Simulation summary

r²SCAN run on monolayer α-In2Se3-type In2SSe2 whose planes run S, In, Se, In, Se from the bottom, polar form = the one with the fourfold metal at the bottom, this one polar too but AbBaC-stacked, with the cell kept at the polar form's (remark: not checked against measurements) finished: total-energy difference E − E(polar) = 2.96 meV per 5-atom cell
r2SCAN+rVV10 run on α-In2Se3-type In2S2Se monolayer ordered S-In-Se-In-S upward, in a form with sixfold metals and the middle anion centred (AbCaB), on its own relaxed lattice (remark: not checked against measurements) finished: total-energy difference E − E(polar) = -69.44 meV per 5-atom cell
GGA-PBEsol run on 1L-In2Te3 (α-In2Se3 type), in a form with sixfold metals and the middle anion off-centre, on its own relaxed lattice (remark: not checked against measurements; the gap closes away from the polar form, so it's sensitive to the k-mesh) finished: total-energy difference E − E(polar) = 1.53 meV per 5-atom cell
r2SCAN+rVV10 run on 1L-In2S3 (α-In2Se3 type), at +4% biaxial strain, in a form with sixfold metals and the middle anion off-centre, on the polar form's lattice (remark: not checked against measurements) finished: total-energy difference E − E(polar) = 83.38 meV per 5-atom cell
LDA run on monolayer α-In2Se3-type Ga2SSe2 whose planes run S, Ga, Se, Ga, Se from the bottom, centred-middle-anion AbCaB stacking, both metals sixfold, relaxed cell, referenced to the polar form with its fourfold metal below (remark: not checked against measurements; the gap closes away from the polar form, so it's sensitive to the k-mesh) finished: total-energy difference E − E(polar) = 222.61 meV per 5-atom cell
LDA run on AlGaTe3 monolayer, α-In2Se3 structure, tellurium-aluminum-tellurium-gallium-tellurium from the bottom, ref. polar phase with the 4-coordinated metal on the bottom, AbCaB stacking with both metals 6-coordinated and the central anion centred, polar-phase lattice constant (remark: not checked against measurements; rough, as the gap is nearly or fully closed; the gap closes away from the polar form, so it's sensitive to the k-mesh; the polar form is unstable) finished: total-energy difference E − E(polar) = -8.50 meV per 5-atom cell
GGA-PBEsol run on GaInS3 monolayer, α-In2Se3 structure, sulfur-gallium-sulfur-indium-sulfur from the bottom, ref. polar phase with the 4-coordinated metal on the bottom, AbCaB stacking with both metals 6-coordinated and the central anion centred, polar-phase lattice constant (remark: not checked against measurements) finished: total-energy difference E − E(polar) = 425.03 meV per 5-atom cell
r2SCAN+rVV10 run on α-In2Se3-type Ga2S2Se monolayer ordered S-Ga-Se-Ga-S upward, in a form that is polar, but stacked as AbBaC, on the polar form's lattice (remark: not checked against measurements) finished: total-energy difference E − E(polar) = 0.59 meV per 5-atom cell
HSE06 on r2SCAN+rVV10 geometries run on monolayer α-In2Se3-type Al2SeTe2 whose planes run Se, Al, Te, Al, Te from the bottom, ref. polar phase with the 4-coordinated metal on the bottom, AbCaB stacking with both metals 6-coordinated and the central anion centred, polar-phase lattice constant (remark: not checked against measurements) finished: total-energy difference E − E(polar) = 284.39 meV per 5-atom cell
r2SCAN+rVV10 run on an α-In2Se3-type monolayer of Ga2Se2Te (Se-Ga-Te-Ga-Se from the bottom), in a form with both metals fourfold, on the polar form's lattice (remark: not checked against measurements; rough, as the gap is nearly or fully closed; the gap closes away from the polar form, so it's sensitive to the k-mesh; the polar form is unstable) finished: total-energy difference E − E(polar) = -83.94 meV per 5-atom cell
LDA run on α-In2Se3-structured AlGaS2Se monolayer ordered S-Al-Se-Ga-S from its bottom face, AbBaC-stacked and polar, not strained to the reference, which is the polar form with its tetrahedral metal below (remark: not checked against measurements) finished: total-energy difference E − E(polar) = -14.90 meV per 5-atom cell